DFT results

MgSnSeTe (P6_3mc); r2SCAN+rVV10; crystal density 4.648 g/cc; mean nearest-neighbor separation 2.742 Å; a 4.220 Å; c 16.19 Å; avg. NN distance at the Mg site (3 neighbors) 2.539 Å
PbS2 (I4/mcm); DFT (r2SCAN); crystal density 6.311 g/cc; mean nearest-neighbor separation 2.412 Å; a 6.149 Å; c 7.552 Å; avg. NN distance at the S site (3 neighbors) 2.754 Å
In3Au3Pt3Cu (P3m1); v2-sregTM; computed Eg 0.00 eV
Ga2TeSe (P6_3mc), +0.8% biaxial strain parallel to (0001); r2SCAN+D3(BJ); E_strain 1.060 meV/atom; ⟨σ∥⟩ (tension positive) 0.844 GPa
Cd2Hg3S4Se (Imm2); DFT (r2SCAN); computed Eg 0.30 eV
In2La (Cmmm); DFT-PBEsol (remark: doubtful); density of states within about 0.4 eV of the Fermi energy 0.597 states/eV per atom
Sn4SeS3Te4 (Cm); r2SCAN+D3(BJ); ΔEf -0.30 eV/atom
InCoHf2 (P4/mmm), FM; PBEsol+SOC; net spin moment 0.20 μ_B/atom
Pd2Si (P-62m), -2% biaxial strain in the (11-20) plane; HISS; computed Eg 0.00 eV; vs lab value: unstrained Pd2Si (P-62m): band gap 0 eV (a metal, no gap)
TiCo7 (P-6m2); DFT-PBEsol (remark: doubtful); cell volume per atom 10.8 Å3/atom
Hf2NaCl6 (P-31m); DFT-PBEsol; ΔEf -1.59 eV/atom
Al6P2AsSb3 (P3m1); SevenNet-l3i5 (machine-learned potential); lowest Γ-point phonon frequency excluding acoustic modes (imaginary reported as negative) 35.60 cm^-1
C (C2/m), ε_[100] = -1%, uniaxial; DFT (r2SCAN); hole effective mass mh* harmonically averaged over directions 0.489 m_e; E_strain 2.336 meV/atom; tension-positive uniaxial stress -11.90 GPa; vs lab value: C (diamond, Fd-3m): hole mass 1.1 m_e (single crystal, 1e+16 carriers per cm³, 300 K, type IIb, p-type, optical)
MgIn2SiN4 (I-42m), +1.6% biaxial strain in the (001) plane; MACE-MPA-0+D3(BJ) (machine-learned potential); E_strain 3.173 meV/atom; ⟨σ∥⟩ (tension positive) 2.394 GPa
HgAu4Hf (C2/m); DFT (r2SCAN) (remark: doubtful: it relaxed to a cell whose proportions differ from the given one's by over 8%); ΔEf -0.29 eV/atom
CoIn3 (P42/mnm); DFT (r2SCAN) (remark: doubtful: the average over energy may be far from the value at the Fermi level itself, and can even change the other way); density of states within about 0.4 eV of the Fermi energy 0.412 states/eV per atom
TiHfS3Se (Cm), under +3.6% shear between [001] and [010]; r2SCANh; computed minimum direct band gap 0.913 eV
BaC4O4 (I4_1/amd); hybrid DFT (HSE06); computed minimum direct band gap 5.673 eV
Ga2MgSiAs4 (Ama2); SG4; cell volume per atom 23.0 Å3/atom
AlGaS2 (Cm); PET-OMAD-S+D3(BJ) (machine-learned potential); ΔEf -0.84 eV/atom
FePtSe (P-3m1), on the lattice of FeNiSe; SOGGA; power reflection coefficient at 589 nm 60.42 %; n at 589 nm 2.600; absorption index k at 589 nm 3.649; n at 193 nm 1.715; absorption index k at 193 nm 2.068
MoTiHf2O8 (C2/m); DFT-PBEsol; cell volume per atom 11.6 Å3/atom
ZrAg2Rb2Se4 (C222); hybrid DFT (HSE06); onset of the high-absorption region (α ≥ 10/μm) 3.549 eV; power reflection coefficient at 589 nm 15.94 %; n at 589 nm 2.329; absorption index k at 589 nm 0.000; n at 193 nm 1.862; absorption index k at 193 nm 1.202
MgHg2S3 (Cm), Imm2 order; DFT (LDA); computed Eg 0.45 eV